First-principles data

the reaction Ru(cymene)(chd)* → Ru(cymene)* + chd* on Ru(10-15) precovered with 5.9 CO per nm² (1.69 nm² cell, chd: 1,3-cyclohexadiene, cymene: p-cymene) was studied in r²SCAN+rVV10//rev-vdW-DF2 (remark: the same calculation in rev-vdW-DF2 missed its lab check on clean surfaces' barriers; any barrier to entering the layer is left out), where its transition-state energy referenced to the vapor-phase reactant equals -4.58 eV. the reaction Ir(MeCp)(cod)* → Ir(cyclo[C(CH2)CHCHCHCH])(cod)* + H* on Ir(111) precovered with 5.6 CO per nm² (1.61 nm² cell, cod: 1,5-cyclooctadiene) was studied in r²SCAN+rVV10//rev-vdW-DF2 (remark: the same calculation in rev-vdW-DF2 missed its lab check on clean surfaces' barriers; any barrier to entering the layer is left out), where its transition-state energy referenced to the vapor-phase reactant equals -0.79 eV.